Simulation summary

RaIn4Se7 in Pc, No. 7, temperature: 300, mass of: Ra, mass: 40.0 | Boltzmann equation in r2SCAN, with Ra's mass set to 40 | relative coherence contribution to the lattice thermal conductivity at 300 K (BTE, r2SCAN, one element's mass changed): 44.60 % | four-phonon contribution to the total scattering rate of heat-carrying phonons at 300 K with one element's mass modified (BTE, r2SCAN): 20.7 % | phonon mean free path at 50% cumulative lattice thermal conductivity at 300 K (BTE, r2SCAN, one element's mass changed): 8.4 nm | a-axis lattice thermal conductivity κ_lat at 300 K with mass substitution on one element (r2SCAN, phonon BTE): 0.39 W m-1 K-1 | κ_L along b at 300 K (r2SCAN, phonon BTE, modified mass for one element): 0.34 W m-1 K-1 | r²SCAN Boltzmann transport lattice thermal conductivity κ_lat along c at 300 K with an artificial mass for one element: 0.35 W m-1 K-1